Computed values

## methylated amorphous SiO2 (a model of SiOCH), with 2.8 Si-CH3 and 1.4 OH per nm², reaction Ru(chd)(CO)3 → Ru(chd)(CO)2* + CO (Ru(chd)(CO)3 = tricarbonyl(1,3-cyclohexadiene)ruthenium) at a full inhibitor layer of acetic acid (bound by AcOH + OH* → C2H3O2* + H2O; 0.7 per nm²), 1.45 nm² cell, gas at 10 Pa
transition-state theory on HSE06-D3(BJ)//r2SCAN+rVV10 results
remark: not checked against measurements; an unconfirmed saddle; one patch of a glass that a learned potential made; the slab may have a lower form; with estimated vibrations
log10 of the net rate per site in s⁻¹, ignoring competing reactions (150 °C): -12.3
log10 of the net rate per site in s⁻¹, ignoring competing reactions (250 °C): -10.1
log10 of the net rate per site in s⁻¹, ignoring competing reactions (350 °C): -8.5

## amorphous Al2O3 with 7.2 OH per nm², reaction [C5H7O2]* + MoCp2H2 → H* + [C5H7O2]MoH(C5H5)2 (MoCp2H2 = bis(cyclopentadienyl)dihydridomolybdenum) at a full inhibitor layer of acetylacetone (enol) (bound by Hacac + OH* → C5H7O2* + H2O; 3.6 per nm²), 1.11 nm² cell, gas at 10 Pa
transition-state theory on optB88-vdW//r2SCAN+rVV10 results
remark: not checked against measurements; from a constrained structure, not a true saddle; one patch of a glass that a learned potential made; the final products' energy is unknown; the slab has a lower form; with estimated vibrations
log10 of the net rate per site in s⁻¹, ignoring competing reactions (150 °C): -94.9
log10 of the net rate per site in s⁻¹, ignoring competing reactions (250 °C): -76.9
log10 of the net rate per site in s⁻¹, ignoring competing reactions (350 °C): -64.7

## amorphous HfO2 surface with an OH density of 6.7 nm⁻², reaction C5H13O3Si* + H* → C5H14O3Si at a full inhibitor layer of trimethoxy(propyl)silane (bound by Si(nPr)(OMe)3 + H* → SiC5H13O2* + CH4O; 2.5 per nm²), cell footprint 1.19 nm²
transition-state theory on optB88-vdW//r2SCAN+rVV10 results
remark: r2SCAN+rVV10 missed its lab check on layers' densities and losses; a higher saddle may lie on the way; one patch of a glass that a learned potential made; the loss may only thin the layer
log10 of the net rate per site in s⁻¹, ignoring competing reactions (150 °C): -4.5
log10 of the net rate per site in s⁻¹, ignoring competing reactions (250 °C): 0.5
log10 of the net rate per site in s⁻¹, ignoring competing reactions (350 °C): 3.9
log10 of the net rate per site in s⁻¹, ignoring competing reactions (450 °C): 6.3

## β-Si3N4(0001) surface with OH and NH densities of 6.0 and 6.0 nm⁻², respectively, reaction O-H* + MoO2Br2 → O-MoO2Br* + HBr, 1.50 nm² slab cell, gas phase at 10 Pa
transition-state theory on rev-vdW-DF2//r2SCAN+rVV10 results
remark: this method missed its lab check on sticking probabilities; the slab has a lower form
log10 of the net rate per site in s⁻¹, ignoring competing reactions (150 °C): -3.9
log10 of the net rate per site in s⁻¹, ignoring competing reactions (250 °C): -3.2
log10 of the net rate per site in s⁻¹, ignoring competing reactions (350 °C): -2.8
log10 of the net rate per site in s⁻¹, ignoring competing reactions (450 °C): -2.4

## bare W(110), reaction Ru(tmm)(CO)3 → C7H5O3Ru* + H* (by C-H scission; Ru(tmm)(CO)3 = tricarbonyl(trimethylenemethane)ruthenium) at a full inhibitor layer of butanal (bound by butanal → C4H7O* + ½ H2; 4.0 per nm²), less one molecule per cell,, 1.48 nm² cell, gas at 10 Pa
transition-state theory on r2SCAN+rVV10 results
remark: not checked against measurements; from a constrained structure, not a true saddle; no path to this product was searched; the inhibitors move aside, over an unknown barrier; the top may be a constrained point on the way into the layer; with estimated vibrations
log10 of the net rate per site in s⁻¹, ignoring competing reactions (150 °C): -5.5
log10 of the net rate per site in s⁻¹, ignoring competing reactions (250 °C): -5.2
log10 of the net rate per site in s⁻¹, ignoring competing reactions (350 °C): -4.9

## bare Cu(111) slab, reaction Hf(NMe2)4 → Hf(NMe2)3* + NMe2* (Hf(NMe2)4 = tetrakis(dimethylamido)hafnium) at a full inhibitor layer of pivalic acid (bound by tBuCOOH → C5H9O2* + ½ H2; 3.4 per nm²), 1.48 nm² slab cell, gas phase at 10 Pa
transition-state theory on rev-vdW-DF2//r2SCAN+rVV10 results
remark: not checked against measurements; a higher saddle may lie on the way; an unconfirmed saddle; the inhibitors move aside, over an unknown barrier; the product can fall back, so it assumes a further step that takes 1 s; with estimated vibrations
log10 of the net rate per site in s⁻¹, ignoring competing reactions (150 °C): -42.6
log10 of the net rate per site in s⁻¹, ignoring competing reactions (250 °C): -38.0
log10 of the net rate per site in s⁻¹, ignoring competing reactions (350 °C): -34.8

## bare Ru(0001), reaction HfCp2Cl2 → C10H9Cl2Hf* + H* (by C-H scission; HfCp2Cl2 = dichlorobis(cyclopentadienyl)hafnium) at a full inhibitor layer of acetic acid (bound by AcOH → C2H3O2* + ½ H2; 7.6 per nm²), less one molecule per cell,, 1.57 nm² cell, gas at 10 Pa
transition-state theory on rev-vdW-DF2//r2SCAN+rVV10 results
remark: not checked against measurements; assumes that the H is carried off; with estimated vibrations
log10 of the net rate per site in s⁻¹, ignoring competing reactions (150 °C): -27.1
log10 of the net rate per site in s⁻¹, ignoring competing reactions (250 °C): -22.3
log10 of the net rate per site in s⁻¹, ignoring competing reactions (350 °C): -19.0

## bare Mo(110) slab, reaction MoOF4 → MoOF3* + F* at a full inhibitor layer of acetylacetone (enol) (bound by Hacac → C5H7O2* + ½ H2; 3.3 per nm²), less one molecule per cell,, 1.54 nm² slab cell, gas phase at 10 Pa
transition-state theory on r2SCAN+rVV10 results
remark: not checked against measurements; an upper limit; with estimated vibrations
log10 of the net rate per site in s⁻¹, ignoring competing reactions (250 °C): 4.2
log10 of the net rate per site in s⁻¹, ignoring competing reactions (400 °C): 4.2
log10 of the net rate per site in s⁻¹, ignoring competing reactions (550 °C): 4.1

## monoclinic ZrO2(-111), hydroxylated (4.5 bridging OH per nm²), reaction O-H* + Ru(EtCp)2 → O-Ru(EtCp)* + EtCpH (Ru(EtCp)2 = bis(ethylcyclopentadienyl)ruthenium) at a full inhibitor layer of (dimethylamino)trimethylsilane (bound by SiMe3(NMe2) + H* → SiC3H9* + C2H7N; 3.0 per nm²), 1.33 nm² slab cell, gas phase at 10 Pa
transition-state theory on HSE06-D3(BJ)//r2SCAN+rVV10 results
remark: not checked against measurements; from a constrained structure, not a true saddle; the final products' energy is unknown; with estimated vibrations
log10 of the net rate per site in s⁻¹, ignoring competing reactions (150 °C): -68.5
log10 of the net rate per site in s⁻¹, ignoring competing reactions (250 °C): -55.7
log10 of the net rate per site in s⁻¹, ignoring competing reactions (350 °C): -47.1